Simulation summary

[r2SCAN] monoclinic ZrO2 (P21/c), interstitial O next to interstitial O, charge -2, C1 symmetry, atom: one of the defect's two O, with 1 O and 4 Zr as neighbours: single-atom (Einstein) wavenumber (stiffest axis, with all other atoms held) = 716 cm-1, single-atom (Einstein) wavenumber (middle axis, with all other atoms held) = 571 cm-1, single-atom (Einstein) wavenumber (softest axis, with all other atoms held) = 357 cm-1
[r2SCAN] hafnium zirconate (Pc, monoclinic), O–O defect pair (O_i–O_i), polar orthorhombic phase, Hf and Zr in alternate (001) planes, charge 0, at a 3-fold site of O, C1 symmetry, atom: the other of the defect's two O, with 1 O, 2 Zr and 1 Hf as neighbours (remark: the structure may be metastable in r2SCAN): single-atom (Einstein) wavenumber (stiffest axis, with all other atoms held) = 698 cm-1, single-atom (Einstein) wavenumber (middle axis, with all other atoms held) = 541 cm-1, single-atom (Einstein) wavenumber (softest axis, with all other atoms held) = 299 cm-1
[r2SCAN] cubic yttrium(III) oxide (Ia-3, cubic), O–Ge defect pair (O_i–Ge_Y), charge +2, C1 symmetry, atom: the defect's O, with 1 O, 1 Ge and 2 Y as neighbours: single-atom (Einstein) wavenumber (stiffest axis, with all other atoms held) = 656 cm-1, single-atom (Einstein) wavenumber (middle axis, with all other atoms held) = 469 cm-1, single-atom (Einstein) wavenumber (softest axis, with all other atoms held) = 242 cm-1
[r2SCAN] germanium, Si–P defect pair (SiGe–PGe), at the measured lattice, charge +1, C3v symmetry, atom: the defect's Si, with 1 P and 3 Ge as neighbours: single-atom (Einstein) wavenumber (stiffest axis, with all other atoms held) = 347 cm-1, single-atom (Einstein) wavenumber (middle axis, with all other atoms held) = 347 cm-1, single-atom (Einstein) wavenumber (softest axis, with all other atoms held) = 320 cm-1
[r2SCAN] magnesia, Sc–B defect pair (ScMg–BMg), charge +1, Cs symmetry, atom: the defect's B, with 3 O and 3 Mg as neighbours: single-atom (Einstein) wavenumber (stiffest axis, with all other atoms held) = 691 cm-1, single-atom (Einstein) wavenumber (middle axis, with all other atoms held) = 657 cm-1, single-atom (Einstein) wavenumber (softest axis, with all other atoms held) = 639 cm-1